Formula & Space group & Theory & Remark & Conduction-band effective mass [m0] \\
\hline
Pb3AsPO8 & R3m & vdW-DF-cx & - & 0.59 \\
ordered Mg0.375Cd0.625O & Pm & PBEsol & - & 0.13 \\
Ca3Zn2O5 & R-3m & PBEsol & - & 0.35 \\
Sb2Sc2Se3Te3 & Pm & PBE+D3(BJ) & doubtful: the gap is so narrow that the bands may be inverted & 0.48 \\
MgZn3F8 & Immm & PBE & - & 0.47 \\
ordered Mg0.5Zn0.5O & R-3m & PBEsol & - & 0.28 \\
ZnBi2GeO6 & R3 & PBE & - & 0.96 \\
Ga5Al3Se8 & P3m1 & PBE+D3(BJ) & - & 0.50 \\